Calculated properties

When an In atom (bonded to 6 O; 3.70 Å from the defect) at interstitial H (charge -1; as H on metal; nearest metals In at 1.8 Å, In at 2.1 Å, Zn at 2.9 Å, In at 3.4 Å and In at 3.5 Å) in low-density amorphous InGaZnO₄ (5.53 g/cm³) is calculated with r²SCAN (remark: such values missed their lab check, which had only other elements; a learned potential made the glass; usually not the lowest form at this charge), the ¹¹⁵In quadrupole coupling C_Q (eQV_zz/h) is -192 MHz and the quadrupolar asymmetry parameter ηQ is 0.27.
When an In atom (bonded to 6 O; 3.12 Å from the defect) at interstitial H (charge -1; as a hydroxyl; nearest metals In at 2.6 Å, Ga at 2.6 Å, Ga at 2.8 Å, In at 2.8 Å and In at 3.1 Å) in amorphous phase of In-Ga-Zn-O with 10:1:1 cation stoichiometry is calculated with r²SCAN (remark: such values missed their lab check, which had only other elements; a learned potential made the glass; it may ionize in a larger cell; metals trap two of the electrons, and in HSE06 such forms are almost never as stable as charge +1; includes a lasting rearrangement of the glass), the ¹¹⁵In quadrupole coupling C_Q (eQV_zz/h) is 132 MHz and the quadrupolar asymmetry parameter ηQ is 0.64.
We ran HSE06 on r2SCAN geometries on an In atom (bonded to 6 O; 3.89 Å from the defect) at an O vacancy holding one H (charge +1; as H on metal; the missing O was bonded to 2 In, 1 Ga and 1 Zn; nearest metals In at 2.0 Å, In at 2.2 Å, Zn at 2.5 Å, Ga at 2.8 Å and Zn at 3.6 Å) in amorphous In-Ga-Zn oxide (In:Ga:Zn = 5:1:3) (remark: such values missed their lab check, which had only other elements; a learned potential made the glass; the structure isn't a minimum in HSE06) and found that its ¹¹⁵In quadrupole coupling C_Q (eQV_zz/h) is 106 MHz.
When an In atom (bonded to 5 O; 3.08 Å from the defect) at interstitial H (charge -1; as a hydroxyl; nearest metals Ga at 2.7 Å, Zn at 2.7 Å, In at 2.9 Å, In at 2.9 Å and In at 3.1 Å) in amorphous phase of In-Ga-Zn-O with 2:2:1 cation stoichiometry is calculated with r²SCAN (remark: such values missed their lab check, which had only other elements; a learned potential made the glass; metals trap two of the electrons, and in HSE06 such forms are almost never as stable as charge +1), the ¹¹⁵In quadrupole coupling C_Q (eQV_zz/h) is 147 MHz and the quadrupolar asymmetry parameter ηQ is 0.54.
When an In atom (bonded to 6 O; 3.09 Å from the defect) at interstitial H (charge -1; as a hydroxyl; nearest metals In at 2.4 Å, In at 2.5 Å, In at 2.6 Å, Ga at 2.9 Å and In at 2.9 Å) in amorphous ternary oxide containing indium and gallium in a mole ratio of 3 to 1 is calculated with HSE06 on r2SCAN geometries (remark: such values missed their lab check, which had only other elements; a learned potential made the glass; it may ionize in a larger cell; metals trap two of the electrons, and in HSE06 such forms are almost never as stable as charge +1), the ¹¹⁵In quadrupole coupling C_Q (eQV_zz/h) is -457 MHz.
We ran HSE06 on r2SCAN geometries on an In atom (bonded to 5 O; 3.82 Å from the defect) (the lower in coupling of 2 such) at interstitial H (charge -1; as H on metal; nearest metals Zn at 1.7 Å, Zn at 1.7 Å, In at 2.7 Å, In at 3.2 Å and Zn at 3.4 Å) in amorphous phase of In-Ga-Zn-O with 2:1:2 cation stoichiometry (remark: such values missed their lab check, which had only other elements; a learned potential made the glass; usually not the lowest form at this charge) and found that its ¹¹⁵In quadrupole coupling C_Q (eQV_zz/h) is -249 MHz.
When an In atom (bonded to 6 O; 3.07 Å from the defect) at interstitial H (charge +1; as a hydroxyl; nearest metals Zn at 2.4 Å, Zn at 2.6 Å, In at 2.6 Å, In at 2.8 Å and In at 3.0 Å) in amorphous ternary oxide containing indium and zinc in a mole ratio of 1 to 1 is calculated with HSE06 on r2SCAN geometries (remark: such values missed their lab check, which had only other elements; a learned potential made the glass), the ¹¹⁵In quadrupole coupling C_Q (eQV_zz/h) is -230 MHz.
When an In atom (neighbours O at 2.14, 2.15, 2.17, 2.20 and 2.20 Å; nearest metal In at 3.12 Å; 2.14 Å from the defect) at an O vacancy (charge +2; the missing O was bonded to 3 In; nearest metals In at 2.1 Å, In at 2.5 Å, In at 3.3 Å, In at 3.4 Å and In at 3.5 Å) in In₂O₃ (amorphous) is calculated with HSE06 on r2SCAN geometries (remark: such values missed their lab check, which had only other elements; a learned potential made the glass; includes a lasting rearrangement of the glass; the sign means little, as η is near 1), the ¹¹⁵In quadrupole coupling C_Q (eQV_zz/h) is 206 MHz and the quadrupolar asymmetry parameter ηQ is 0.95.
When an In atom (bonded to 5 O; 3.13 Å from the defect) at an O vacancy (charge 0; the missing O was bonded to 3 In; nearest metals In at 1.7 Å, In at 1.9 Å, In at 2.3 Å, In at 3.1 Å and Ga at 3.3 Å) in amorphous phase of In-Ga-Zn-O with 2:1:1 cation stoichiometry is calculated with LAK on r2SCAN geometries (remark: such values missed their lab check, which had only other elements; a learned potential made the glass), the ¹¹⁵In quadrupole coupling C_Q (eQV_zz/h) is 92 MHz.
When an In atom (bonded to 5 O; 2.89 Å from the defect) at interstitial H (charge -1; as a hydroxyl; nearest metals Zn at 2.4 Å, Zn at 2.4 Å, Zn at 2.5 Å, In at 2.8 Å and In at 2.9 Å) in amorphous phase of In-Ga-Zn-O with 3:1:2 cation stoichiometry is calculated with HSE06 on r2SCAN geometries (remark: such values missed their lab check, which had only other elements; a learned potential made the glass; metals trap two of the electrons, and in HSE06 such forms are almost never as stable as charge +1), the ¹¹⁵In quadrupole coupling C_Q (eQV_zz/h) is -282 MHz.
When an In atom (bonded to 5 O at 2.10 to 2.27 Å) in amorphous In-Ga-Zn oxide (In:Ga:Zn = 4:2:3) (defect-free, quenched sample 1) is calculated with r2SCAN with semicore states (remark: such values missed their lab check, which had only other elements; a learned potential made the glass), the ¹¹⁵In quadrupole coupling C_Q (eQV_zz/h) is -171 MHz.
When an In atom (bonded to 5 O; 3.87 Å from the defect) (the higher in coupling of 2 such) at an O vacancy (charge 0; the missing O was bonded to 1 In and 2 Ga; nearest metals Ga at 1.4 Å, In at 1.9 Å, Ga at 2.0 Å, In at 3.5 Å and In at 3.6 Å) in amorphous phase of In-Ga-Zn-O with 4:1:1 cation stoichiometry is calculated with r²SCAN (remark: such values missed their lab check, which had only other elements; a learned potential made the glass; the sign means little, as η is near 1), the ¹¹⁵In quadrupole coupling C_Q (eQV_zz/h) is 389 MHz and the quadrupolar asymmetry parameter ηQ is 0.96.
We ran HSE06 on r2SCAN geometries on an In atom (bonded to 6 O at 2.13 to 2.38 Å) in amorphous phase of In-Ga-Zn-O with 3:2:1 cation stoichiometry (pristine, quenched model 2) (remark: such values missed their lab check, which had only other elements; a learned potential made the glass) and found that its ¹¹⁵In quadrupole coupling C_Q (eQV_zz/h) is 165 MHz.